Formula & Space group & System & Theory & Result \\
\hline
argutite (GeO2) & - & p-type carriers & HSE06 with spin–orbit coupling & 600 K Seebeck coefficient when doped to 1e+18 carriers per cubic centimeter 624 μV/K; 600 K Seebeck coefficient when doped to 1e+19 carriers per cubic centimeter 426 μV/K; 600 K Seebeck coefficient when doped to 1e+20 carriers per cubic centimeter 235 μV/K; 600 K Seebeck coefficient when doped to 1e+21 carriers per cubic centimeter 88 μV/K \\
Ba2Bi2O2S3 & C2/m & at 300 K & r2SCAN+rVV10 & lattice contribution to the thermal conductivity along a within one grain of size 100 nm 1.0 W/mK; lattice thermal conductivity κL of an individual 100 nm crystallite along the b axis 2.5 W/mK; grain-interior phonon thermal conductivity parallel to c at 100 nm grain size 0.85 W/mK \\